Computed values

Calculations on a gain peak (mostly the antisymmetric C-H stretch of CH3 bonded to C; the lower in wavenumber of 2 such) in the infrared difference spectrum (after less before, reacting groups only, field normal to the surface, 20 cm-1 line width) of the step SiH3(NiPr2) → SiH3* + NiPr2* on bare (0001)-oriented Ru (supercell cross-section 1.0 nm²) with r2SCAN+rVV10 (remark: such values missed their lab check in r2SCAN+rVV10; the product may have lower forms) yield a harmonic wavenumber of 3101 cm-1.
With r2SCAN meta-GGA, we obtain for a Pd_Zr center in m-ZrO2 (M_tot = 1 μ_B at q = -1, M_tot = 0 μ_B at q = -2, metastable state at q = -2) (remark: a lower electronic state was found) a mass-weighted displacement ΔQ between the charge states (-1/-2) of 2.08 amu^½ Å and a largest displacement of an atom between the charge states (-1/-2) of 0.26 Å.